formula & symmetry & case & functional & remark & result \\
\hline
silicon & - & substitutional In atom next to a substitutional S atom, total magnetic moment 0 μB for q = +1 and 1 μB for q = 0 & HISS + one-dimensional multiphonon theory with HSE06 coupling & from an extrapolated curve; other routes probably dominate; such values missed their lab check badly, and real capture can be far faster & direct multiphonon electron capture cross-section at room temperature, charge state +1 6.9e-15 cm² \\
bare rutile TiO2(110) & - & ordered monolayer of the thiol C11H24OS (R-SH → RS* + H*, R = 11-hydroxyundecyl, H* on a surface anion), 2.61 molecules per nm², 1 per cell & r2SCAN+rVV10 on rev-vdW-DF2 geometries & not checked against measurements; sensitive to the slab's thickness & SAM formation energy per molecule vs the unfunctionalized surface and gas-phase precursor (negative if exothermic) -1.90 eV \\
clean (110) surface of GaP & - & etch step CH2F2(g) → CH2F (on 1 P) + F (on 1 Ga) (CH2F2 breaking its C-F bond), simulation cell with a 1.25 nm² cross-section parallel to the surface & transition-state theory on HSE06-D3(BJ)//r2SCAN+rVV10 & not checked against measurements & log10(rate/s⁻¹) per free site, from the gas at 1 Torr and 25 °C -10.4; log10(rate/s⁻¹) per free site, from the gas at 1 Torr and 250 °C -5.3; log10(rate/s⁻¹) per free site, from the gas at 1 Torr and 600 °C -2.3; log10 k (k in s⁻¹) at 25 °C, starting from the adsorbed state -4.9; log10 k (k in s⁻¹) at 250 °C, starting from the adsorbed state 2.2; log10 k (k in s⁻¹) at 600 °C, starting from the adsorbed state 6.1 \\
short-circuited capacitor of tetragonal P4mm KNbO$_{3}$(001) with Ru-terminated RuAl(001) electrodes & - & 16 cation planes thick, ending in NbO2 below and KO above, CsCl-type RuAl strained to fit the film, abrupt single-domain model, at the top electrode & LDA on r2SCAN+rVV10 geometries & the same calculation in r2SCAN+rVV10 missed its lab check; the electrode is strained by up to 5.8%; sensitive to the k-mesh; carriers spilled into the film in r2SCAN+rVV10, so barriers and fields reflect a pinned band edge, not the interface; includes any change in the interface's bonding & n-type Schottky barrier for P away from the electrode relative to P toward it 0.36 eV \\
bare Cu(100) & - & ordered monolayer of the thiol C11H22S (R-SH → RS* + ½ H2, R = undec-10-enyl), 5.26 molecules per nm², 2 per cell & rev-vdW-DF2 & not checked against measurements; without the metal adatoms that real thiolates bind & SAM formation energy per molecule vs the unfunctionalized surface and gas-phase precursor (negative if exothermic) -2.23 eV; reaction energy per unit area relative to the uncoated surface and gas-phase molecules (negative = favorable) -11.8 eV/nm² \\
bulk crystalline PbF$_{2}$ & Fm-3m & etch reaction PbF2(s) + 2 Hacac(g) → Pb(acac)2(g) + 2 HF(g) & r2SCAN+rVV10 & - & total reaction energy per atom removed 2.23 eV \\
pre-abstraction complex for AlF$_{3}$ + GeH$_{3}$ → AlF$_{2}$ + GeH$_{3}$F (gas phase) & - & in the doublet electronic state & ωB97X-D3(BJ) & - & distance between the Al and F atoms whose bond is broken in the reaction 1.65 Å; Mayer bond order of the reaction's scissile Al–F bond 1.09; Ge–F distance (bond formed in the reaction) 3.37 Å; germanium-fluorine bond order from Mayer analysis for the bond that the reaction forms 0.00 \\
monoclinic gallium(III) oxide & - & Fe on the Ga site next to Si on the Ga site, charge +1, spin 5/2, on the Ga site with 4 O at a mean 1.84 Å and the Ga site with 6 O at a mean 2.00 Å, about Cs symmetry, nucleus: Fe with 6 O at 1.95 to 2.12 Å, part of the defect and with the most spin & DD-PBE0 on HSE06 geometries & transition-metal guests' couplings missed their lab check; the orbital term is left out, and may be large & ⁵⁷Fe isotropic HFC constant -21.1 MHz; ⁵⁷Fe dipolar hyperfine parameter A$_{dip}$ (A∥ = A$_{iso}$ + 2A_dip) -0.07 MHz \\
gaseous Ga(tBu)3 & - & name: tris(tert-butyl)gallium & binary-encounter-Bethe (BEB) theory on G0W0 levels//ωB97X-D3(BJ) & not checked against measurements & total electron-impact ionization cross section at 70 eV 39.7 Å²; total electron-impact ionization cross section at 100 eV 38.3 Å²; total electron-impact ionization cross section at 200 eV 30.2 Å²; total electron-impact ionization cross section at 500 eV 17.8 Å²; total electron-impact ionization cross section at 1000 eV 10.8 Å² \\
amorphous SiO$_{2}$ with a free OH density of 1.4 nm⁻² & - & etch step (*O)3SiF + HF(g) → (*O)2SiF2 + *OH (HF breaking the Si-O back bond, with a neighbouring group of the surface as the proton's relay), cleavage of the 1.63 Å bond of the Si initially coordinated by F at 1.58 Å and O at 1.63, 1.63 and 1.65 Å, cell area 1.45 nm² & transition-state theory on HSE06-D3(BJ)//r2SCAN+rVV10 & r2SCAN+rVV10 missed its lab check on barriers; one patch of a glass that a learned potential made; one site of one small amorphous model; other bonds change too; the surface is metastable, as it has a lower form & log₁₀ of the surface reaction rate constant k (s⁻¹) from the adsorbed state at 25 °C -15.7; log₁₀ of the surface reaction rate constant k (s⁻¹) from the adsorbed state at 250 °C -3.2 \\
Ag at the (21-31) twin interface of hcp Ru & - & solute swapped for a Ru atom 1.6 Å from the plane of the boundary, one per 0.93 nm² of boundary area & r²SCAN & this method missed its lab check & energy change on moving the solute from a substitutional site in bulk Ru to the segregation site -0.79 eV \\
a-GaZnO (Ga:Zn = 1:2) & - & O atom (bonded to 4 Zn; 3.53 Å from the defect) at an O vacancy (charge +2; the missing O was bonded to 2 Ga and 2 Zn; nearest metals Zn at 2.1 Å, Ga at 2.5 Å, Ga at 2.6 Å, Ga at 2.6 Å and Zn at 2.7 Å) & r²SCAN & not checked against measurements; a learned potential made the glass; without the cell's charged background, about 0.2 eV higher per unit of positive charge; with the core hole its sign may differ & initial-state contribution to the O 1s binding energy shift from the average over O atoms in the defect-free film 0.08 eV; defect-induced initial-state shift in the O 1s binding energy of the same atom 0.15 eV \\
Re_4 on clean RuAl(110) & - & most stable horizontal arrangement & PBEsol & - & r$_{min}$(Re-Re) within the cluster 2.38 Å; closest contact with a surface Ru atom 2.48 Å; q$_{B}$(cluster) -0.81 e; sum of the Hirshfeld spin moments of the cluster atoms 0.0 μ_B; binding energy of the cluster to the surface, relative to the free cluster in the same frozen geometry (positive if bound) 14.89 eV \\
antipolar orthorhombic (Pbca) HfO2 with La on 6.25% of the cation sites and compensating vacancies on 1.56% of the O sites & - & clamped to the polar phase's (111) plane at -2% biaxial strain, in its own lowest orientation, one quasi-random Hf30La2O63 cell & HSE06 on r2SCAN+rVV10 geometries & not checked against measurements & energy relative to the polar orthorhombic Pca2_1 film -1.8 meV per formula unit \\
a shorted capacitor of polar (Pca21) Hf0.5Zr0.5O2 (001) on Ti-ended TiN(111) and under RuAl(110) & - & 8 cation planes thick, ordered alloy, rock-salt TiN and CsCl-type RuAl strained to fit the film, abrupt single-domain model, polarization counted from cubic fluorite, polarized away from the top interface, planes counted from the interface that the polarization points away from & r2SCAN+rVV10 & not checked against measurements; the film became distorted at an interface & layer-projected DOS at the Fermi energy, cation layer 7 0.045 per eV per cation; layer-projected DOS at the Fermi energy, cation layer 8 0.32 per eV per cation \\
amorphous mixed oxide of indium, gallium and zinc in the atomic proportions 1:3:6 & - & 12 O atoms (those within 4 Å of the defect) at interstitial H (charge -1; as H on metal; nearest metals Zn at 1.7 Å, Ga at 1.7 Å, Zn at 2.5 Å, Zn at 2.9 Å and Zn at 3.1 Å) & r²SCAN & not checked against measurements; a learned potential made the glass; usually not the lowest form at this charge; without the cell's charged background, about 0.2 eV higher per unit of positive charge & site-averaged initial-state O 1s CLBE shift relative to the same sites without the defect -0.22 eV \\
pristine W(110) & - & Cl atom (bonded to 3 W of the surface) of the adsorbed product of the step SiCl4 → SiCl3* + Cl*, adsorbed at a surface density of 0.88 × 10¹⁴ per cm² & PBEsol ΔSCF on r2SCAN+rVV10 geometries & its lab check passed, but had no case like this; the product may have lower forms & Cl 2p3/2 binding energy (referenced to the Fermi level, calibrated to one measured line) 199.61 eV \\
o-hafnia & Pca2$_{1}$ & Sc on the Hf site, charge +1, spin 1, about C1 symmetry, nucleus: O with 3 Hf at 2.03 to 2.23 Å, 2.57 Å from the atom with the most spin & HSE06 & a lower, rearranged state exists; the electron may be partly the host's own & ¹⁷O A-tensor eigenvalue of smallest magnitude 0.55 MHz; intermediate-magnitude principal value of the ¹⁷O hyperfine tensor 0.79 MHz; largest-magnitude principal value of the ¹⁷O hyperfine tensor -23.2 MHz; core contribution to the ¹⁷O Fermi contact term 6.72 MHz \\
the reaction cyclo[CH(SiH)CHCHCHCH]* → cyclo[CH(Si)CHCHCHCH]* + H* on Mo/Si-terminated tetragonal MoSi2(110) & - & - & rev-vdW-DF2 & not checked against measurements & reaction energy with each species adsorbed separately 0.39 eV \\
cobalt & P6$_{3}$/mmc & [-12-10]-oriented step edge, as found on vicinal surfaces inclined toward (0001), on the (10-11) face, monolayer-high step on the unreconstructed (20-23) vicinal surface, 10.0 Å wide terraces with closely spaced top two planes, edge termination second lowest in PBEsol energy, with 7-fold coordinated Co as its least coordinated atom & r2SCAN+rVV10 on rescaled PBEsol geometries & this method missed its lab check; a single point with large forces left, so relaxing it would change the energy; depends on the convention for the terraces' area, here their perpendicular projection & formation energy per step-edge period 281 meV; step line energy 113.8 meV/Å \\
gaseous WOCl3 & - & name: trichlorooxotungsten & G0W0@ωB97X-D3(BJ)//ωB97X-D3(BJ) & not checked against measurements & BE of occupied level 7 (levels counted from the highest, degeneracies grouped) 13.2 eV; BE of occupied level 8 (levels counted from the highest, degeneracies grouped) 13.3 eV; BE of occupied level 9 (levels counted from the highest, degeneracies grouped) 13.6 eV; BE of occupied level 10 (levels counted from the highest, degeneracies grouped) 14.1 eV; BE of occupied level 11 (levels counted from the highest, degeneracies grouped) 14.5 eV; BE of occupied level 12 (levels counted from the highest, degeneracies grouped) 14.6 eV \\
amorphous mixed oxide of indium, gallium and zinc in the atomic proportions 2:3:1 & - & In atom (with a share of the trapped electrons; neighbours O at 2.17, 2.17, 2.18 and 2.34 Å; nearest metal In at 2.80 Å; 4.26 Å from the defect) at an O vacancy holding one H (charge -1; as H on metal; the missing O was bonded to 3 In and 1 Ga; nearest metals Ga at 2.0 Å, In at 2.3 Å, In at 2.3 Å, In at 2.4 Å and Ga at 2.8 Å) & LAK ΔSCF on r2SCAN geometries & not checked against measurements; a learned potential made the glass; it may ionize in a larger cell; metals trap two of the electrons, and in HSE06 such forms are almost never as stable as charge +1; includes a lasting rearrangement of the glass; without the cell's charged background, about 0.2 eV higher per unit of positive charge & indium 3d core-level binding energy minus its mean value in the film without defects -0.66 eV \\
gaseous CrBr & - & name: chromium monobromide & binary-encounter-Bethe (BEB) theory on Hartree-Fock orbitals with an ωB97M-V threshold & not checked against measurements & total electron-impact ionization cross section at 12 eV 1.21 Å² \\
diplatinum silicide & I4/mmm & freestanding 1.83-nm-thick (112)-oriented thin film, at 300 K, for charge transport in the [11-1] direction in a slab of 9 atomic planes & PBEsol on rescaled r2SCAN geometries & not checked against measurements & ballistic electrical conductance per unit width with a rigid -0.2 eV shift of the Fermi level 11.9 G₀/nm; ballistic electrical conductance per unit width with a rigid -0.1 eV shift of the Fermi level 12.4 G₀/nm; ballistic electrical conductance per unit width with a rigid +0.1 eV shift of the Fermi level 13.2 G₀/nm; ballistic electrical conductance per unit width with a rigid +0.2 eV shift of the Fermi level 13.4 G₀/nm \\